compound  symmetry  system  method  remark  result  lab value
RhPdZnAl  P4mm  -  BEEF-vdW  -  cell volume per atom 14.2 Å^3/atom  -
Mg3Zr2  R-3m, no. 166  -  PET-MAD-S 1.6 (machine-learned potential)  without LO-TO splitting  ω_max(Γ) 244 cm^-1  -
La2CuSi  Pmmm  -  DFT (PBEsol)  doubtful  mean magnitude of the group velocity on the Fermi surface 3.282 10⁵ m/s  -
wurtzite BeS  -  at 8 gigapascals  TPSS  -  calculated Eg^dir 5.398 eV  -
TiAs  P-6m2, no. 187  -  HISS  -  electronic density of states near the Fermi level (within about 0.2 eV) 0.142 states/eV per atom; spin polarization ratio near the Fermi energy 62.28 %; maximum local spin moment 0.786 Bohr magnetons  -
Au3Sn6BiSb2  C2/m, no. 12  +1.5% strain along the [001] axis, no transverse cell relaxation  MVS  -  electronic density of states near the Fermi level (within about 0.4 eV) 0.415 states/eV per atom  -
stannite-type Cu2ZnGeS4  -  -0.5% (001) biaxial strain  mBEEF  -  calculated Eg^dir 0.924 eV  unstrained Cu2ZnGeS4 (stannite, I-42m): band gap = 2.25 eV (300 K, direct)
MoSeTe  Pm  -  DFT-LDA  -  directionally averaged hole effective mass (harmonic mean) 1.327 m_0  -